DFT results

crystal, symmetry, system, functional, remark, result
Sb on Sn's site beside a vacancy of S in free-standing monolayer 1T-SnS2, -, -, dielectric-dependent range-separated hybrid r2SCAN, -, thermodynamically stable charge state with the Fermi level at mid-gap 1 e; q_max (stable charge states) 1 e; lower limit of the stable charge-state range -1 e
a free-standing (001) film of 4 cation layers cut from polar orthorhombic (Pca21) Hf0.5Zr0.5O2, -, "polar axis c, Hf and Zr in alternate planes, with 2 H2O taken up on each face and 1 × (H⁺ taken off on the positive face and H⁺ added on the negative face) per 26 Å² cell", r2SCAN+rVV10, not checked against measurements, "effective co-ordination number of cation layer 1, counting inwards from the face with positive bound polarisation charge 6.7; effective co-ordination number of cation layer 2, counting inwards from the face with positive bound polarisation charge 6.8; effective co-ordination number of cation layer 3, counting inwards from the face with positive bound polarisation charge 6.7; effective co-ordination number of cation layer 4, counting inwards from the face with positive bound polarisation charge 6.8"
4H-SiC, -, "Si_C defect, 4H polytype, charge +1, spin 1/2, on the quasi-cubic site of C, about C1 symmetry, nucleus: Si with 4 C at 1.88 to 1.90 Å, 4.78 Å from the atom with the most spin", PBEsol on HSE06 geometries, "rough, as it's sensitive to the k-mesh; the isotropic part lacks core polarization", isotropic ²⁹Si hyperfine parameter A_iso 4.00 MHz; anisotropic ²⁹Si hyperfine constant b (A∥ = a + 2b) -3.22 MHz
an isolated pair of neutral Be and Cr atoms, -, "lowest electronic state found, classical scattering by the repulsive part of the potential, Cr striking Be at rest, by laboratory energy", scalar-relativistic r2SCAN, not checked against measurements, cross-section for nuclear stopping at an energy of 677 eV 289 eV Å²; cross-section for nuclear stopping at an energy of 2031 eV 457 eV Å²; cross-section for nuclear stopping at an energy of 6770 eV 621 eV Å²; cross-section for nuclear stopping at an energy of 20309 eV 719 eV Å²
YF3 (010), -, "reaction Y* + 3 F* + 2 H(Me2amd)(g) → Y vacancy + YF(Me2amd)2(g) + 2 HF(g) (Me2amd = N,N'-dimethylacetamidinate) at a top Y atom (originally bonded to 8 F), 1.66 nm² slab cell", RPBE//r2SCAN+rVV10, r2SCAN+rVV10 missed its lab check on which materials etch, overall energy of reaction per atom etched 4.33 eV
P substituting for N at the 180° domain wall on (11-20) in wurtzite AlN, -, "armchair inversion domain boundary, charge state 0, one defect per 107 Å² of wall area", r2SCAN+rVV10, not checked against measurements, "defect–wall interaction energy, with attraction counted as positive 0.029 eV; magnitude of ΔE between the domains on either side of the wall 0.000 eV"
the reaction Ta(CH3)Cl* → TaCl* + CH3* on Al-terminated Al3Ta(110), -, -, rev-vdW-DF2, the saddle has no imaginary mode on a rigid slab, "Ta-C bond length in the transition state (breaking bond) 3.33 Å; Q_ads^TS (Bader, net) -1.54 e; zero-point energy correction to the forward activation energy 0.00 eV"
the gas-phase ion-pair formation e⁻ + RuOBr2 → RuOBr⁺ + Br⁻ + e⁻, -, -, B2GP-PLYP-D3(BJ)//ωB97X-D3(BJ), not checked against measurements; a ground state's spin is unsure, thermodynamic threshold energy at 0 K 8.77 eV
TaN (tantalum nitride), P-6m2, "WC structure, under uniaxial tensile stress along [0001]", r2SCAN, past the first instability in r2SCAN, "bond distance r_Ta–N (bond with the largest elongation, ε_tensile = 17.5%) 2.377 Å; bond distance r_Ta–N (bond with the largest elongation, ε_tensile = 20%) 2.402 Å; bond distance r_Ta–N (bond with the largest elongation, ε_tensile = 22.5%) 2.427 Å; bond distance r_Ta–N (bond with the largest elongation, ε_tensile = 25%) 2.453 Å; bond distance r_Ta–N (bond with the largest elongation, ε_tensile = 27.5%) 2.480 Å; bond distance r_Ta–N (bond with the largest elongation, ε_tensile = 30%) 2.507 Å"
anatase (TiO2), -, "(V_Ti + Si_Ti) complex, in the most stable geometry along its diffusion pathway", r2SCAN, a rival form or path lies close; not checked against measurements, "lowest diagonal component of the elastic dipole tensor in its principal axes, for charge state -4 and a Fermi level at the valence band edge (positive if it swells the crystal) -11.3 eV; elastic dipole P_mid (intermediate eigenvalue, positive for outward expansion of the crystal), charge -4, EF = VBM 2.8 eV; maximum eigenvalue of the elastic dipole tensor Pij for q = -4 and EF = E_VBM (positive = expansive) 5.4 eV"
S at the Σ = 5 (310)[001] symmetric tilt grain boundary in bcc Mo, -, "interstitial solute, 1.27×10¹⁴ atoms/cm²", r2SCAN + Landauer transport, this method missed its lab check on pure metals' clean boundaries; may not be converged, change in specific resistance relative to the clean grain boundary 0.113 fΩ m²; areal resistance 0.781 fΩ m²; average probability of electron reflection 48.9 %; Landauer conductance per unit area 0.6264 ×10¹⁵ S/m²
single Ir adatom at a densely packed step edge of Ta(110), -, -, transition-state theory on PBEsol, "the same calculation in r2SCAN+rVV10 missed its lab check on barriers; the prefactor is assumed, and may be tenfold off", frequency per pathway of exchange descent at the step edge at 25 °C 0.73 s⁻¹; frequency per pathway of exchange descent at the step edge at 100 °C 210 s⁻¹; frequency per pathway of exchange descent at the step edge at 250 °C 130000 s⁻¹; frequency per pathway of exchange descent at the step edge at 400 °C 4.7e+06 s⁻¹